DFT results

1. SrAl$_2$ (#141): GGA-PBEsol density of states within about 0.2 eV of the Fermi energy 0.642 states/eV per atom, isotropically averaged Drude plasma energy 4.068 eV, free-carrier plasma energy in the ab plane 4.341 eV, Drude plasma energy ħω_p along the c axis 3.458 eV, directionally averaged resistivity–mean free path product 15.63 10⁻¹⁶ Ω m², basal-plane ρλ 13.41 10⁻¹⁶ Ω m²
2. Al6C3Te2S (C2): r²SCAN mean atomic volume 17.6 Å3/atom
3. W2VS5Te (Cm): rVV10 magnetic moment 0.06 μ_B/atom
4. InGaAlPTe$_3$ (#8): PET-OMat-S (machine-learned potential) mean atomic volume 30.4 Å3/atom
5. Mn$_3$Ni$_2$ (#71): GGA-PBEsol bulk elastic modulus 255 GPa
6. ordered Ge$_{0.5}$Si$_{0.5}$O$_2$ (#65): HSEsol calculated bandgap energy 5.18 eV
7. Zr$_2$SbS (#160): r²SCAN basal-plane ρ$_e$-ph at room temperature 38.48 μΩ·cm, phonon-limited electrical resistivity ρ$_c$ at room temperature 37.05 μΩ·cm, e-ph coupling constant 0.699, mean free path of electrons at room temperature 3.760 nm
8. CH$_2$N$_4$ (#1), pressure: 6 GPa: rVV10 wavenumber of the lowest-lying optical phonon at the Brillouin zone centre (negative if imaginary) 149.1 cm-1